Simulation summary

formula	space group	case	method	remark	result
CuPd3Ba8	R-3m, no. 166	substitutional Ni on the Pd site, sublattice concentration 1/6	PBEsol	-	N(E) within ~0.4 eV of E_F 0.750 states/eV per atom
Ti4N2PSb	P-6m2, no. 187	-	LDA	-	N(E) within ~0.4 eV of E_F 0.558 states/eV per atom
ordered Nb5Mo0.5W0.5	C2/m, no. 12	-	r2SCAN	-	N(E) within ~0.4 eV of E_F 1.138 states/eV per atom
Rh2UGe2	Cmme, no. 67	substitutional Sn on the Ge site (5-fold site), sublattice concentration 1/12	r2SCAN	not the ground state	N(E) within ~0.4 eV of E_F 0.790 states/eV per atom; spin polarization near the Fermi level 40.96 %; net spin magnetisation per cell 15.01 μB; largest atomic spin magnetic moment 2.432 μB
NiTb2As2	P6_3/mmc, no. 194	substitutional P on the As site (3-fold site), sublattice concentration 1/12	PBEsol	-	N(E) within ~0.4 eV of E_F 2.623 states/eV per atom; spin polarization near the Fermi level -88.68 %; net spin magnetisation per cell 72.31 μB; largest atomic spin magnetic moment 5.892 μB
Al7Fe5La	C2, no. 5	substitutional Co on the Fe site (next to 7 Al and 3 Fe), sublattice concentration 1/10	HSE06	-	N(E) within ~0.4 eV of E_F 0.293 states/eV per atom; spin polarization near the Fermi level -25.52 %; net spin magnetisation per cell 24.35 μB; largest atomic spin magnetic moment 3.022 μB
Ba2AuCu	Pmc21	neutral Cu vacancy, 32-atom cell	r2SCAN	-	N(E) within ~0.4 eV of E_F 0.686 states/eV per atom
BiSc2S	R-3m, no. 166	-	OFR2	-	N(E) within ~0.4 eV of E_F 0.513 states/eV per atom